First-principles data

Formula & Space group & System & Functional & Result \\
\hline
tetragonal La$_2$O$_2$ClI & P4mm & - & PBEsol & min. optical phonon freq. at Γ (imag. as negative) 73.64 cm⁻¹; direction-averaged lattice contribution to the thermal conductivity at 300 K 3.626 W/(m K); lattice contribution to the thermal conductivity normal to the c axis at 300 K 4.990 W/(m K); lattice thermal conductivity κ$_L$ along c at 300 K 0.899 W/(m K); κ$_l$,avg (300 K, no isotope scattering) 3.639 W/(m K) \\
triclinic NiO$_2$F$_2$ & P$\bar{1}$ & -2.4% uniaxial strain along [010] & rVV10 & min. optical phonon freq. at Γ (imag. as negative) 148.5 cm⁻¹ \\
trigonal In$_2$Al$_4$N$_3$As$_3$ & P3m1 & - & MACE-MPA-0 (machine-learned potential) & min. optical phonon freq. at Γ (imag. as negative) 43.72 cm⁻¹ \\
hexagonal CsPdH$_3$ & P6$_3$/mmc & - & LDA & min. optical phonon freq. at Γ (imag. as negative) 33.59 cm⁻¹ \\
tetragonal Co$_5$Al$_4$Pb & P4/mmm & - & HSE06 & min. optical phonon freq. at Γ (imag. as negative) -27.04 cm⁻¹ \\
Au2In2BiSb & P-4m2 & +2% biaxial strain in the (001) plane & PET-OMat-S (machine-learned potential) & min. optical phonon freq. at Γ (imag. as negative) 38.24 cm⁻¹ \\
orthorhombic Sc$_4$As$_3$S & Cmmm & - & HISS & min. optical phonon freq. at Γ (imag. as negative) 116.5 cm⁻¹ \\
TaPt5 & C2/m & - & EAM (force field) & min. optical phonon freq. at Γ (imag. as negative) 69.24 cm⁻¹ \\
Sc2C & P-3m1 & -0.5% biaxial strain in the (0001) plane & r2SCAN & min. optical phonon freq. at Γ (imag. as negative) 205.4 cm⁻¹ \\
cubic VCr$_2$ & Fd$\bar{3}$m & on the lattice of NbCr2 & SevenNet-l3i5 (machine-learned potential) & min. optical phonon freq. at Γ (imag. as negative) 133.9 cm⁻¹ \\
monoclinic SrPtP$_2$ & P2/m & - & r2SCAN & min. optical phonon freq. at Γ (imag. as negative) 90.67 cm⁻¹ \\
tetragonal SrBrI & P4/nmm & - & r2SCAN+D3(BJ) & min. optical phonon freq. at Γ (imag. as negative) 39.00 cm⁻¹; average high-frequency dielectric constant 3.807; zero-frequency electronic refractive index (directional average) 1.951; extraordinary minus ordinary refractive index 0.008 \\
HgTe & F-43m & -1.5% biaxial strain in the (001) plane & r2SCAN & min. optical phonon freq. at Γ (imag. as negative) 101.5 cm⁻¹ \\
tetragonal Ag$_2$Pt$_5$ & I4/mmm & on the lattice of Ag2Ru5 & r2SCAN & min. optical phonon freq. at Γ (imag. as negative) 47.19 cm⁻¹ \\
orthorhombic PtGe & - & -0.75% biaxial strain in the (100) plane & r2SCAN & min. optical phonon freq. at Γ (imag. as negative) 39.95 cm⁻¹ \\
orthorhombic TaMoSi & Fmmm & - & PET-OMAD-S (machine-learned potential) & min. optical phonon freq. at Γ (imag. as negative) 118.0 cm⁻¹ \\